hexagonal Cr3Fe3Si2B (P-62m, no. 189) / DFT (r2SCAN) / largest atom-resolved magnetic moment 2.07 μ_B / magnetization 0.00 T / absolute value of the spin polarization at E_F 0.00 % / energy gain of the FM state over the most stable alternative spin configuration -64 meV per magnetic atom